First-principles data

O-site vacancy in 5:1 In:Sb amorphous oxide (cation atomic ratio), mean over sites, Fermi level at the conduction band minimum, against ½O₂ / DD-PBE0 (remark: a learned potential made the glass; not checked against measurements; some of its traps are shallow in r2SCAN, and may ionise in a larger cell; at some sites another trap is over 1 eV lower) / formation energy at charge 0 3.07 eV
Ir(cod)Cp adsorbed on Ir(211) precovered with 7.7 NH per nm², 1.82 nm² cell, cod: 1,5-cyclooctadiene / optB88-vdW//rev-vdW-DF2 (remark: the same calculation in rev-vdW-DF2 missed its lab check on clean surfaces) / formation energy (against Ir(cod)Cp(g)) -1.01 eV / weakening of adsorption relative to the clean surface (positive if weaker) 2.96 eV
substitutional Sn on an Ga site near the amorphous HfO₂/amorphous InGaZnO₄ interface, 6.2 Å into the amorphous InGaZnO4 from interface 1, at a site bonded to 4 O, Fermi level at the VBM of amorphous InGaZnO4, against grey Sn and α-Ga / HSE06 (remark: one site in one model; a hybrid's energy for a metal is a doubtful reference; not checked against measurements) / formation energy of the defect with charge q = +1 -1.01 eV
COOH adsorbed on Ru(0001) with a precoverage of 2.0 CH₂CHCHCH₂ nm⁻², supercell area of 1.02 nm² / RPBE//rev-vdW-DF2 (remark: the same calculation in rev-vdW-DF2 missed its lab check on clean surfaces) / E_form (ref. H₂O(g), CH₄(g), H₂(g)) 1.76 eV / weakening of adsorption relative to the clean surface (positive if weaker) -0.12 eV
RhCl* on Al/Rh-terminated RhAl(110) precovered with 7.9 CH/nm², supercell area of 1.01 nm² / RPBE//rev-vdW-DF2 (remark: the same calculation in rev-vdW-DF2 missed its lab check on clean surfaces; the surface itself rearranges; the search may have missed a lower arrangement of the layer) / formation energy with Rh(s), HCl(g) and H₂(g) as reference states -1.10 eV / weakening of adsorption relative to the clean surface (positive if weaker) -1.13 eV
CCCC* on ScSi(010) (Sc/Si termination, cell with c < a < b) / r2SCAN+rVV10//rev-vdW-DF2 (remark: the same calculation in rev-vdW-DF2 missed its lab check) / E_form using CH₄ gas and H₂ gas as references 7.47 eV
an O vacancy near the interface of Al2SiO5 on GaN(0001), 2.6 Å into the amorphous Al2SiO5 from interface 1, the Ga face, (0001), of GaN against Al2SiO5, at a site bonded to 2 Si, Fermi level at the VBM of GaN, against O2 molecules / HISS (remark: one site in one model; not converged with the cell's size; not checked against measurements) / formation energy of the defect with charge q = +1 3.25 eV
C2H5 adsorbed on Rh(111) precovered with 1.3 hfac per nm², 1.57 nm² cell, hfac: hexafluoroacetylacetonate / rev-vdW-DF2 (remark: this method missed its lab check on clean surfaces) / E_form using CH₄ gas and H₂ gas as references 0.77 eV